{"formula": "Ba5Hf4S13", "sg": "I4/mmm, no. 139", "case": "(001) slab, top layer S, then Ba, from the bulk band edges", "xc": "r2SCAN+rVV10", "ionization energy [eV]": 4.29}
{"formula": "Ca2CrNbO6", "sg": "P21/c, no. 14", "case": "(10-1) slab, top layer 2 O, then O, from the bulk band edges", "xc": "HSE06", "ionization energy [eV]": 6.34}
{"formula": "Ca3AsN", "sg": "Pnma, no. 62", "case": "(121) slab, top layer 4 Ca, then Ca, from the bulk band edges", "xc": "r²SCAN", "ionization energy [eV]": 1.85}
{"formula": "BaGa2Sb2", "sg": "Pnma", "case": "(100) surface, ending in Ga over Ba, from the bulk band edges", "xc": "r2SCAN+rVV10", "ionization energy [eV]": 3.54}
{"formula": "SnIrS", "sg": "P21/c, no. 14", "case": "(010) slab, top layer Sn, then S, from the bulk band edges", "xc": "HSE06", "ionization energy [eV]": 5.13}
{"formula": "Ho2Cu(SO4)2(TeO3)2", "sg": "P-1, no. 2", "case": "(011) slab, top layer half a plane of O, then half a plane of S2O2, O, half a plane of O and Ho, from the bulk band edges", "xc": "HSE06", "remark": "4f levels left out", "ionization energy [eV]": 10.22}
{"formula": "SnS2O6F2", "sg": "P21/c, no. 14", "case": "(001) slab, top layer O, then F, from the bulk band edges", "xc": "HSE06", "ionization energy [eV]": 8.56}
{"formula": "Ba2UO2(PO4)2", "sg": "C2/m, no. 12", "case": "(20-1) slab, top layer Ba, then O, from the bulk band edges", "xc": "HSE06", "ionization energy [eV]": 6.40}
{"formula": "AgCuCdSiTe4", "sg": "I-4", "case": "(101) surface, ending in half a plane of Cd over Te, from the bulk band edges", "xc": "HSE06", "ionization energy [eV]": 5.36}
{"formula": "Cd4BeTe5", "sg": "I-4, no. 82", "case": "(210) slab, top layer Te, then Cd4BeTe3, from the bulk band edges", "xc": "r2SCAN+rVV10", "ionization energy [eV]": 5.52}
{"formula": "ordered Ge0.125Si0.875", "sg": "P-43m, no. 215", "case": "(110) slab, top layer GeSi3, then 4 Si, from the bulk band edges", "xc": "r²SCAN", "ionization energy [eV]": 5.21}
{"formula": "Cu2TeS3", "sg": "Cc", "case": "(010) surface, ending in CuS over S, from the bulk band edges", "xc": "r²SCAN", "ionization energy [eV]": 4.77}
{"formula": "HfGe2O6", "sg": "C2/c, no. 15", "case": "(11-1) slab, top layer O, then Ge, from the bulk band edges", "xc": "r²SCAN", "ionization energy [eV]": 8.64}
{"formula": "GdZnAsO", "sg": "P4/nmm, no. 129", "case": "(102) slab, top layer ZnO, then As, from the bulk band edges", "xc": "r²SCAN", "ionization energy [eV]": 4.16}
{"formula": "alpha-cristobalite gallium phosphate", "case": "(110) slab, top layer GaO, then O, from the bulk band edges", "xc": "r²SCAN", "ionization energy [eV]": 9.15}
{"formula": "chromium(II) oxide (CrO)", "sg": "Cccm, no. 66", "case": "(110) slab, top layer half a plane of Cr, then CrO2, from the bulk band edges", "xc": "HSE06", "ionization energy [eV]": 4.65}
{"formula": "Sr2CuFeO3S", "sg": "P4/nmm, no. 129", "case": "(100) slab, top layer Sr2CuFeO3S, then Sr2CuFeO3S, from the bulk band edges", "xc": "r²SCAN", "ionization energy [eV]": 3.46}
{"formula": "Cd4BeSe5", "sg": "I-4", "case": "(210) surface, ending in Se over Cd4BeSe3, from the bulk band edges", "xc": "HSE06", "ionization energy [eV]": 6.31}
{"formula": "Be2Sn2As3P", "sg": "C2", "case": "(11-1) surface, ending in As over Be, from the bulk band edges", "xc": "HSE06", "ionization energy [eV]": 5.25}
{"formula": "CdAl4O7", "sg": "C2/c, no. 15", "case": "(100) slab, top layer half a plane of CdO, then AlO2, from the bulk band edges", "xc": "HSE06", "ionization energy [eV]": 7.64}
{"formula": "NbVO5", "sg": "P4/nmm, no. 129", "case": "(101) slab, top layer O, then O and O, from the bulk band edges", "xc": "r²SCAN", "ionization energy [eV]": 8.78}
{"formula": "MgBeO2", "sg": "Pna21, no. 33", "case": "(100) slab, top layer MgO, then Be, from the bulk band edges", "xc": "HSE06", "ionization energy [eV]": 6.81}
{"formula": "C12H12HoNaO12", "sg": "C2221", "case": "(110) surface, ending in 2 H (out of H2O) over O (out of H2O) and H, from the bulk band edges", "xc": "r2SCAN+rVV10", "remark": "4f levels left out", "ionization energy [eV]": 6.61}
{"formula": "Bi6SeO12", "sg": "R-3, no. 148", "case": "(10-11) slab, top layer O, then Se, from the bulk band edges", "xc": "r²SCAN", "ionization energy [eV]": 6.17}
{"formula": "vanadium dioxide (VO2)", "sg": "P4/ncc, no. 130", "case": "(001) slab, top layer VO2, then VO2, from the bulk band edges", "xc": "r2SCAN+U", "ionization energy [eV]": 5.47}
{"formula": "Ca3MnN3", "sg": "Cmcm", "case": "(001) surface, ending in Ca3MnN3 over Ca3MnN3, from the bulk band edges", "xc": "r²SCAN", "ionization energy [eV]": 3.15}
{"formula": "manganese fluorosilicate (MnSiF6)", "sg": "R-3, no. 148", "case": "(01-12) slab, top layer F, then 2 F, from the bulk band edges", "xc": "HSE06", "ionization energy [eV]": 9.24}
{"formula": "Sr3CoNb2O9", "sg": "C2/m, no. 12", "case": "(201) slab, top layer SrO (out of Sr3O3), then CoNb2O6, from the bulk band edges", "xc": "r2SCAN+U", "ionization energy [eV]": 3.84}
{"formula": "sillenite Bi12GeO20", "case": "(110) slab, top layer half a plane of Bi, then 3 O, from the bulk band edges", "xc": "r²SCAN", "ionization energy [eV]": 5.71}
{"formula": "LuMoO4", "sg": "C2/c", "case": "(11-1) surface, ending in half a plane of O over Mo, from the bulk band edges", "xc": "r2SCAN+U", "ionization energy [eV]": 6.99}
{"formula": "CaBiVO5", "sg": "Pbca", "case": "(011) surface, ending in O over CaV, from the bulk band edges", "xc": "HSE06", "ionization energy [eV]": 6.89}
{"formula": "Ag2GaAlSe4", "sg": "I-4, no. 82", "case": "(110) slab, top layer Se, then AgGa, from the bulk band edges", "xc": "HSE06", "ionization energy [eV]": 6.17}